Calculated properties

Compound  System  Theory  Remark  Result
clean Ru(0001)  reaction Ru(tmm)(CO)3 → Ru(tmm)(CO)2* + CO* (Ru(tmm)(CO)3 = tricarbonyl(trimethylenemethane)ruthenium) at a full inhibitor layer of benzoic acid (bound by PhCOOH → C7H5O2* + ½ H2; 1.9 per nm²), less one molecule per cell,, 1.57 nm² cell, gas at 10 Pa  transition-state theory on rev-vdW-DF2//r2SCAN+rVV10  not checked against measurements; from a constrained structure, not a true saddle; with estimated vibrations  Arrhenius activation energy of the reaction from the adsorbed state (250 °C) 0.17 eV; log10 of the rate constant of the reaction from the adsorbed state in s⁻¹ (250 °C) 11.5; log10 of the reverse rate constant in s⁻¹ (250 °C) 9.5; log10 of the forward rate per site in s⁻¹, ignoring the reverse reaction (250 °C) 4.2
clean Cu(111)  reaction Ru(acac)3 → C15H20O6Ru* + H* (by C-H scission; Ru(acac)3 = tris(acetylacetonato)ruthenium), 1.48 nm² cell, gas at 10 Pa  transition-state theory on rev-vdW-DF2//r2SCAN+rVV10  this method missed its lab check on sticking probabilities; a lower, reacted state exists; with estimated vibrations  Arrhenius activation energy of the reaction from the adsorbed state (250 °C) 0.78 eV; log10 of the rate constant of the reaction from the adsorbed state in s⁻¹ (250 °C) 5.2; log10 of the reverse rate constant in s⁻¹ (250 °C) 3.1; log10 of the reaction probability per collision (250 °C) -11.0
clean W(110)  reaction Hf(NMe2)4 → C8H23HfN4* + H* (by C-H scission; Hf(NMe2)4 = tetrakis(dimethylamido)hafnium) at a full inhibitor layer of (dimethylamino)dimethyl(3,3,3-trifluoropropyl)silane (bound by SiMe2(C2H4CF3)(NMe2) → SiC6H13NF3* + CH3*; 1.3 per nm²), less one molecule per cell,, 1.48 nm² cell, gas at 10 Pa  transition-state theory on rev-vdW-DF2//r2SCAN+rVV10  not checked against measurements; with estimated vibrations  Arrhenius activation energy of the reaction from the adsorbed state (250 °C) 0.37 eV; log10 of the rate constant of the reaction from the adsorbed state in s⁻¹ (250 °C) 9.5; log10 of the reverse rate constant in s⁻¹ (250 °C) 1.2; log10 of the reaction probability per collision (250 °C) 0.0
non-crystalline HfO₂ with 6.7 surface OH groups per square nanometer  reaction O-H* + GaMe3 → O-GaMe2* + CH4 (GaMe3 = trimethylgallium) at a full inhibitor layer of aniline (bound by aniline + OH* → C6H6N* + H2O; 4.2 per nm²), 1.19 nm² cell, gas at 10 Pa  transition-state theory on rev-vdW-DF2//r2SCAN+rVV10  not checked against measurements; one patch of a glass that a learned potential made; with estimated vibrations  Arrhenius activation energy of the reaction from the adsorbed state (250 °C) 1.40 eV; log10 of the rate constant of the reaction from the adsorbed state in s⁻¹ (250 °C) -5.5; log10 of the reverse rate constant in s⁻¹ (250 °C) -8.9; Arrhenius activation energy of desorption of the gaseous product (250 °C) 0.01 eV; log10 of the rate constant of desorption of the gaseous product in s⁻¹ (250 °C) 12.5; log10 of the reaction probability per collision (250 °C) -18.3
amorphous SiO2 with 4.1 OH per nm²  reaction O-H* + Mo(MeCp)(CO)2(NO) → O-Mo(CO)2(NO)* + MeCpH (Mo(MeCp)(CO)2(NO) = dicarbonyl(methylcyclopentadienyl)(nitrosyl)molybdenum) at a full inhibitor layer of bis(dimethylamino)dimethylsilane (bound by SiMe2(NMe2)2 + H* → SiC4H12N* + C2H7N; 2.1 per nm²), less one molecule per cell,, 1.45 nm² cell, gas at 10 Pa  transition-state theory on r2SCAN+rVV10  not checked against measurements; a higher saddle may lie on the way; an unconfirmed saddle; one patch of a glass that a learned potential made; the reference layer relaxed to a lower form; the slab has a lower form; with estimated vibrations  Arrhenius activation energy of the reaction from the adsorbed state (250 °C) 1.70 eV; log10 of the prefactor of the reaction from the adsorbed state in s⁻¹ (250 °C) 11.9; log10 of the rate constant of the reaction from the adsorbed state in s⁻¹ (250 °C) -4.5; log10 of the reverse rate constant in s⁻¹ (250 °C) 3.7; log10 of the reaction probability per collision (250 °C) -16.0
TiN (100), bare  reaction C3H7Cl2Si* + H2 → C3H8Cl2Si + H* at a full inhibitor layer of trichloro(propyl)silane (bound by Si(nPr)Cl3 → SiC3H7Cl2* + Cl*; 1.7 per nm²), 1.78 nm² cell, gas at 10 Pa  transition-state theory on r2SCAN+rVV10  this method missed its lab check on layers' densities and losses  Arrhenius activation energy of the reaction from the adsorbed state (250 °C) 1.20 eV; log10 of the prefactor of the reaction from the adsorbed state in s⁻¹ (250 °C) 12.2; log10 of the rate constant of the reaction from the adsorbed state in s⁻¹ (250 °C) 0.7; log10 of the reverse rate constant in s⁻¹ (250 °C) 8.3; Arrhenius activation energy of desorption of the gaseous product (250 °C) 1.40 eV; log10 of the prefactor of desorption of the gaseous product in s⁻¹ (250 °C) 17.6
amorphous-like RuO₂ layer on Ru(0001) with 3.8 surface OH per nm² (modelling Ru's native oxide)  reaction O-H* + RuCp2 → O-Ru(C5H5)* + CpH (RuCp2 = bis(cyclopentadienyl)ruthenium), 1.57 nm² cell, gas at 10 Pa  transition-state theory on optB88-vdW//r2SCAN+rVV10  r2SCAN+rVV10 missed its lab check on sticking probabilities; its electronic state is in doubt; one patch of a glass that a learned potential made  Arrhenius activation energy of the reaction from the adsorbed state (250 °C) 1.30 eV; log10 of the rate constant of the reaction from the adsorbed state in s⁻¹ (250 °C) 0.5; log10 of the reverse rate constant in s⁻¹ (250 °C) 5.4; log10 of the reaction probability per collision (250 °C) -6.6
amorphous MoO3 with 4.1 OH per nm² (a model of molybdenum's native oxide)  reaction O-H* + Ru(tmm)(CO)3 → O-Ru(CO)3(tmm·H)* (Ru(tmm)(CO)3 = tricarbonyl(trimethylenemethane)ruthenium) at a full inhibitor layer of butanethiol (bound by BuSH + OH* → C4H9S* + H2O; 4.1 per nm²), less one molecule per cell,, 1.46 nm² cell, gas at 10 Pa  transition-state theory on optB88-vdW//r2SCAN+rVV10  not checked against measurements; from a constrained structure, not a true saddle; one patch of a glass that a learned potential made; with estimated vibrations  Arrhenius activation energy of the reaction from the adsorbed state (250 °C) 1.68 eV; log10 of the rate constant of the reaction from the adsorbed state in s⁻¹ (250 °C) -3.0; log10 of the reverse rate constant in s⁻¹ (250 °C) 0.4; log10 of the forward rate per site in s⁻¹, ignoring the reverse reaction (250 °C) -7.3
amorphous TiO₂ with an OH density of 4.1 nm⁻² and an adsorbed O-Ru(dmpd)* left by O-H* + Ru(dmpd)2 with loss of Hdmpd  reaction Ru(dmpd)* + H2 → RuH(dmpd)* + H* (with that H on an atom that held the fragment), 1.46 nm² cell, gas at 10 Pa  transition-state theory on HSE06-D3(BJ)//r2SCAN+rVV10  not checked against measurements; one patch of a glass that a learned potential made; the precursor's own reaction is doubtful  Arrhenius activation energy of the reaction from the adsorbed state (250 °C) 0.55 eV; log10 of the rate constant of the reaction from the adsorbed state in s⁻¹ (250 °C) 7.4; log10 of the reverse rate constant in s⁻¹ (250 °C) 7.0; log10 of the forward rate per site in s⁻¹, ignoring the reverse reaction (250 °C) 1.5